Formula; Symmetry; System; experimental value; Functional; Result
orthorhombic CoIBr; I2_12_12_1; transition: Néel; -; r²SCAN+U+rVV10 fit to orders; "molecular-field Néel point (fit to ordered spin states) 113 K; Weiss constant from a fit to ordered spin states -113 K; magnon bandwidth from energy mapping 20 meV; magnon velocity from energy mapping 8.1 km s⁻¹"
tetragonal cobaltous oxide (CoO); P4_2/mnm; transition: Néel; CoO (MgO type, Fm-3m): Curie-Weiss temperature -330 K; r²SCAN+U fit to orders; "molecular-field Néel point (fit to ordered spin states) 142 K; Weiss constant from a fit to ordered spin states -292 K; magnon bandwidth from energy mapping 30 meV"
MnTcO3; Pnma; -; -; r²SCAN+U fit to orders; molecular-field Néel point (fit to ordered spin states) 652 K
monoclinic Fe2O5As; C2/c; transition: Néel; -; r²SCAN+U fit to orders; "molecular-field Néel point (fit to ordered spin states) 427 K; Weiss constant from a fit to ordered spin states -86 K; magnon bandwidth from energy mapping 69 meV; magnon velocity from energy mapping 11.6 km s⁻¹"